Simulation summary

| Crystal | Space group | Method | Density of states within about 0.2 eV of the Fermi level [states/eV per atom] |
|---|---|---|---|
| tetragonal VZrSb | I4/mmm, No. 139 | MS1 | 0.584 |